DFT results

AgCuGa4 (P4/mmm)
functional: MACE-MPA-0 (machine-learned potential)
bulk modulus: 61 GPa

AlInBeTe4 (I-4, no. 82)
functional: GGA-PBEsol
bulk modulus: 35 GPa

Ta2CaO6 (C2/m, no. 12)
functional: GGA-PBEsol
bulk modulus: 104 GPa

SrScAg5 (I-4m2)
functional: PET-OMat-S (machine-learned potential)
bulk modulus: 59 GPa

Sr2YAgS4 (P2/m)
functional: GGA-PBEsol
bulk modulus: 64 GPa

NbGe2 (Fddd, no. 70)
functional: GGA-PBEsol
bulk modulus: 153 GPa

Na3KN4Cl2 (Cm, no. 8)
functional: PET-MAD-S 1.6 (machine-learned potential)
bulk modulus: 24 GPa

AlTiY2C (P4/mmm, no. 123)
functional: PET-OMAD-S (machine-learned potential)
bulk modulus: 96 GPa